According to r²SCAN, m-phase HfO2 (P21/c) containing yttrium at 6.25% and tantalum at 6.25% of all cations (clamped to the polar phase's (001) plane at -2% biaxial strain, in its own lowest orientation, one quasi-random Hf28Y2Ta2O64 cell) (remark: not checked against measurements) has an energy relative to the polar orthorhombic Pca2_1 film of -44.3 meV per formula unit.

At the r²SCAN level, monoclinic Hf0.5Zr0.5O2 (P21/c) missing 1.56% of its O atoms, with the resulting vacancies uncompensated (clamped to the polar phase's (001) plane at +2% biaxial strain, in its own lowest orientation, one quasi-random Hf16Zr16O63 cell) (remark: not checked against measurements) shows an energy relative to the polar orthorhombic Pca2_1 film of -81.1 meV per formula unit.

At the HSE06 on r2SCAN+rVV10 geometries level, monoclinic (P21/c) Hf0.5Zr0.5O2 with Y on 6.25% of the cation sites and Ta on 6.25% of the cation sites (clamped to the polar phase's (001) plane at -2% biaxial strain, in its own lowest orientation, one quasi-random Hf14Zr14Y2Ta2O64 cell) (remark: not checked against measurements) shows an energy relative to the polar orthorhombic Pca2_1 film of -45.5 meV per formula unit.

At the LDA level, antipolar orthorhombic (Pbca) Hf0.5Zr0.5O2 doped with 3.12 cat.% Ba, charge-compensated by oxygen vacancies on 1.56% of the O sites (clamped to the polar phase's (001) plane at +3% biaxial strain, in its own lowest orientation, one quasi-random Zr16Hf15BaO63 cell) (remark: not checked against measurements) shows an energy relative to the polar orthorhombic Pca2_1 film of -40.6 meV per formula unit.

At the r²SCAN level, P42/nmc tetragonal HfO2, La on 6.25% of cation sites, compensating O vacancies on 1.56% of O sites (clamped to the polar phase's (111) plane at +2% biaxial strain, in its own lowest orientation, one quasi-random Hf30La2O63 cell) (remark: the same calculation in r2SCAN+rVV10 missed its lab check; the tetragonal cell is distorted, and is tetragonal only on average) shows an energy relative to the polar orthorhombic Pca2_1 film of 12.4 meV per formula unit.

At the PBEsol level, HfO2 in the tetragonal P42/nmc phase with 12.5% titanium substitution on the cation sublattice (clamped to the polar phase's (111) plane at -2% biaxial strain, in its own lowest orientation, one quasi-random Hf28Ti4O64 cell) (remark: the same calculation in r2SCAN+rVV10 missed its lab check; the tetragonal cell is distorted, and is tetragonal only on average) shows an energy relative to the polar orthorhombic Pca2_1 film of 8.2 meV per formula unit.

According to LDA, antipolar orthorhombic (Pbca) ZrO2 with Nd on 6.25% of the cation sites and compensating vacancies on 1.56% of the O sites (clamped to the polar phase's (001) plane at 0% biaxial strain, in its own lowest orientation, one quasi-random Zr30Nd2O63 cell) (remark: not checked against measurements) has an energy relative to the polar orthorhombic Pca2_1 film of -6.1 meV per formula unit.

According to HSE06 on r2SCAN+rVV10 geometries, antipolar orthorhombic (Pbca) ZrO2 doped with 6.25 cat.% La, charge-compensated by oxygen vacancies on 1.56% of the O sites (clamped to the polar phase's (001) plane at -1% biaxial strain, in its own lowest orientation, one quasi-random Zr30La2O63 cell) (remark: not checked against measurements) has an energy relative to the polar orthorhombic Pca2_1 film of -5.7 meV per formula unit.

At the HSE06 on r2SCAN+rVV10 geometries level, tetragonal (P42/nmc) HfO2 with Sn on 6.25% of the cation sites (clamped to the polar phase's (111) plane at -2% biaxial strain, in its own lowest orientation, one quasi-random Hf30Sn2O64 cell) (remark: the same calculation in r2SCAN+rVV10 missed its lab check; the tetragonal cell is distorted, and is tetragonal only on average) shows an energy relative to the polar orthorhombic Pca2_1 film of 5.2 meV per formula unit.